Calculations on a pair of neutral Cr and Ir atoms in vacuum (lowest-lying state found, measured from the free-atom dissociation limit) with scalar-relativistic CCSD(T) (remark: not checked against measurements; lacks spin-orbit coupling, which matters here) yield an interatomic potential at 1.6 Å of 2.097 eV and an interatomic potential at 1.8 Å of -1.395 eV.
With scalar-relativistic LDA, we obtain for an isolated pair of neutral F and Ar atoms (lowest electronic state found, relative to the separate atoms) (remark: not checked against measurements) an interatomic potential at 1.4 Å of 4.490 eV, an interatomic potential at 1.5 Å of 2.595 eV, an interatomic potential at 1.6 Å of 1.299 eV, an interatomic potential at 1.8 Å of -0.077 eV, an interatomic potential at 2 Å of -0.528 eV and an interatomic potential at 2.2 Å of -0.573 eV.
Calculations on a pair of neutral Cl and Tc atoms in vacuum (lowest-lying state found, measured from the free-atom dissociation limit) with scalar-relativistic ωB97M-V (remark: not checked against measurements) yield an interatomic potential at 0.25 Å of 7902.5 eV, an interatomic potential at 0.3 Å of 5215.1 eV, an interatomic potential at 0.35 Å of 3635.0 eV, an interatomic potential at 0.4 Å of 2546.2 eV, an interatomic potential at 0.45 Å of 1814.7 eV and an interatomic potential at 0.5 Å of 1332.4 eV.
Calculations on an isolated pair of neutral Tc and Tl atoms (lowest electronic state found, relative to the separate atoms) with scalar-relativistic CCSD(T) (remark: not checked against measurements; lacks spin-orbit coupling, which matters here) yield an interatomic potential at 1.8 Å of 10.37 eV, an interatomic potential at 2 Å of 3.566 eV, an interatomic potential at 2.2 Å of 0.720 eV and an interatomic potential at 2.4 Å of -0.293 eV.
With scalar-relativistic PBE0, we obtain for an isolated pair of neutral Ti and Rh atoms (lowest electronic state found, relative to the separate atoms) (remark: not checked against measurements) an interatomic potential at 0.6 Å of 950.8 eV, an interatomic potential at 0.7 Å of 530.0 eV, an interatomic potential at 0.8 Å of 298.0 eV, an interatomic potential at 0.9 Å of 172.3 eV, an interatomic potential at 1 Å of 101.4 eV and an interatomic potential at 1.1 Å of 59.40 eV.
Calculations on a pair of neutral H and Sb atoms in vacuum (lowest-lying state found, measured from the free-atom dissociation limit) with scalar-relativistic CCSD(T) (remark: not checked against measurements) yield an interatomic potential at 1.2 Å of 1.506 eV, an interatomic potential at 1.3 Å of -0.372 eV and an interatomic potential at 1.4 Å of -1.513 eV.
With scalar-relativistic r2SCAN, we obtain for an isolated pair of neutral N and Hf atoms (lowest electronic state found, relative to the separate atoms) (remark: not checked against measurements) an interatomic potential at 0.5 Å of 750.4 eV, an interatomic potential at 0.6 Å of 413.0 eV and an interatomic potential at 0.7 Å of 231.6 eV.
With scalar-relativistic LDA, we obtain for a pair of neutral Cs and Pt atoms in vacuum (lowest-lying state found, measured from the free-atom dissociation limit) (remark: not checked against measurements) an interatomic potential at 0.9 Å of 541.0 eV, an interatomic potential at 1 Å of 338.1 eV and an interatomic potential at 1.1 Å of 212.0 eV.
Calculations on a pair of neutral Tc and Bi atoms in vacuum (lowest-lying state found, measured from the free-atom dissociation limit) with scalar-relativistic MP2 (remark: not checked against measurements) yield an interatomic potential at 1.1 Å of 200.8 eV.
Calculations on a pair of neutral Cd and Lu atoms in vacuum (lowest-lying state found, measured from the free-atom dissociation limit) with scalar-relativistic LDA (remark: not checked against measurements) yield an interatomic potential at 1.5 Å of 29.39 eV, an interatomic potential at 1.6 Å of 19.83 eV, an interatomic potential at 1.8 Å of 9.213 eV, an interatomic potential at 2 Å of 4.153 eV, an interatomic potential at 2.2 Å of 1.572 eV and an interatomic potential at 2.4 Å of 0.269 eV.
With scalar-relativistic ωB97M-V, we obtain for a pair of neutral F and Sb atoms in vacuum (lowest-lying state found, measured from the free-atom dissociation limit) (remark: not checked against measurements) an interatomic potential at 0.5 Å of 915.7 eV, an interatomic potential at 0.6 Å of 514.3 eV, an interatomic potential at 0.7 Å of 306.3 eV, an interatomic potential at 0.8 Å of 192.0 eV, an interatomic potential at 0.9 Å of 123.0 eV and an interatomic potential at 1 Å of 74.85 eV.
With scalar-relativistic CCSD(T), we obtain for an isolated pair of neutral F and Nb atoms (lowest electronic state found, relative to the separate atoms) (remark: not checked against measurements) an interatomic potential at 0.3 Å of 2896.6 eV, an interatomic potential at 0.35 Å of 1967.5 eV, an interatomic potential at 0.4 Å of 1388.4 eV, an interatomic potential at 0.45 Å of 1012.3 eV, an interatomic potential at 0.5 Å of 754.7 eV and an interatomic potential at 0.6 Å of 424.6 eV.
With scalar-relativistic CCSD(T), we obtain for a pair of neutral Na and Re atoms in vacuum (lowest-lying state found, measured from the free-atom dissociation limit) (remark: not checked against measurements; lacks spin-orbit coupling, which matters here) an interatomic potential at 0.9 Å of 148.5 eV, an interatomic potential at 1 Å of 96.85 eV, an interatomic potential at 1.1 Å of 63.52 eV, an interatomic potential at 1.2 Å of 42.20 eV, an interatomic potential at 1.3 Å of 28.46 eV and an interatomic potential at 1.4 Å of 19.14 eV.
Calculations on an isolated pair of neutral Si and As atoms (lowest electronic state found, relative to the separate atoms) with scalar-relativistic ωB97M-V (remark: not checked against measurements) yield an interatomic potential at 1.1 Å of 49.27 eV, an interatomic potential at 1.2 Å of 32.09 eV, an interatomic potential at 1.3 Å of 20.10 eV, an interatomic potential at 1.4 Å of 11.72 eV, an interatomic potential at 1.5 Å of 5.952 eV and an interatomic potential at 1.6 Å of 2.104 eV.
Calculations on a pair of neutral Be and Re atoms in vacuum (lowest-lying state found, measured from the free-atom dissociation limit) with scalar-relativistic ωB97M-V (remark: not checked against measurements; lacks spin-orbit coupling, which matters here) yield an interatomic potential at 0.7 Å of 160.1 eV, an interatomic potential at 0.8 Å of 96.57 eV, an interatomic potential at 0.9 Å of 59.06 eV, an interatomic potential at 1 Å of 36.96 eV, an interatomic potential at 1.1 Å of 23.39 eV and an interatomic potential at 1.2 Å of 14.98 eV.
Calculations on a pair of neutral K and Sc atoms in vacuum (lowest-lying state found, measured from the free-atom dissociation limit) with scalar-relativistic MP2 (remark: not checked against measurements) yield an interatomic potential at 2 Å of 3.405 eV, an interatomic potential at 2.2 Å of 2.158 eV, an interatomic potential at 2.4 Å of 1.485 eV, an interatomic potential at 2.6 Å of 1.094 eV and an interatomic potential at 2.8 Å of 0.864 eV.
Calculations on a pair of neutral Ca and Ge atoms in vacuum (lowest-lying state found, measured from the free-atom dissociation limit) with scalar-relativistic MP2 (remark: not checked against measurements) yield an interatomic potential at 1.8 Å of 4.841 eV, an interatomic potential at 2 Å of 2.465 eV, an interatomic potential at 2.2 Å of 0.526 eV and an interatomic potential at 2.4 Å of -0.594 eV.
With scalar-relativistic MP2, we obtain for a pair of neutral P and Os atoms in vacuum (lowest-lying state found, measured from the free-atom dissociation limit) (remark: not checked against measurements; lacks spin-orbit coupling, which matters here) an interatomic potential at 0.9 Å of 195.0 eV, an interatomic potential at 1 Å of 119.9 eV, an interatomic potential at 1.1 Å of 73.02 eV, an interatomic potential at 1.2 Å of 44.27 eV, an interatomic potential at 1.3 Å of 26.22 eV and an interatomic potential at 1.4 Å of 14.04 eV.
Calculations on a pair of neutral Cr and Lu atoms in vacuum (lowest-lying state found, measured from the free-atom dissociation limit) with scalar-relativistic LDA (remark: not checked against measurements) yield an interatomic potential at 0.7 Å of 624.2 eV, an interatomic potential at 0.8 Å of 349.9 eV, an interatomic potential at 0.9 Å of 199.7 eV, an interatomic potential at 1 Å of 116.9 eV, an interatomic potential at 1.1 Å of 69.64 eV and an interatomic potential at 1.2 Å of 41.52 eV.
Calculations on a pair of neutral Ge and Ru atoms in vacuum (lowest-lying state found, measured from the free-atom dissociation limit) with scalar-relativistic Hartree-Fock (remark: not checked against measurements) yield an interatomic potential at 0.3 Å of 8846.4 eV, an interatomic potential at 0.35 Å of 5922.2 eV, an interatomic potential at 0.4 Å of 4112.2 eV, an interatomic potential at 0.45 Å of 2974.0 eV, an interatomic potential at 0.5 Å of 2153.7 eV and an interatomic potential at 0.6 Å of 1129.0 eV.
Calculations on an isolated Cd⁰–Cd⁰ atom pair (lowest-lying state found, measured from the free-atom dissociation limit) with scalar-relativistic PBE0 (remark: not checked against measurements) yield an interatomic potential at 0.35 Å of 8839.7 eV, an interatomic potential at 0.4 Å of 6097.6 eV, an interatomic potential at 0.45 Å of 4406.1 eV, an interatomic potential at 0.5 Å of 3282.8 eV, an interatomic potential at 0.6 Å of 1873.2 eV and an interatomic potential at 0.7 Å of 1073.4 eV.
With scalar-relativistic LDA, we obtain for a pair of neutral Al and Se atoms in vacuum (lowest-lying state found, measured from the free-atom dissociation limit) (remark: not checked against measurements) an interatomic potential at 1.2 Å of 31.61 eV, an interatomic potential at 1.3 Å of 19.84 eV, an interatomic potential at 1.4 Å of 11.46 eV, an interatomic potential at 1.5 Å of 5.570 eV, an interatomic potential at 1.6 Å of 1.533 eV and an interatomic potential at 1.8 Å of -2.851 eV.
With scalar-relativistic CCSD(T), we obtain for an isolated pair of neutral Cr and I atoms (lowest electronic state found, relative to the separate atoms) (remark: not checked against measurements; less sure, as one determinant describes the pair poorly) an interatomic potential at 0.4 Å of 3842.4 eV.
With scalar-relativistic r2SCAN, we obtain for a pair of neutral Zn and Xe atoms in vacuum (lowest-lying state found, measured from the free-atom dissociation limit) (remark: not checked against measurements) an interatomic potential at 0.3 Å of 9711.0 eV, an interatomic potential at 0.35 Å of 6542.9 eV, an interatomic potential at 0.4 Å of 4608.2 eV, an interatomic potential at 0.45 Å of 3249.7 eV, an interatomic potential at 0.5 Å of 2328.6 eV and an interatomic potential at 0.6 Å of 1292.1 eV.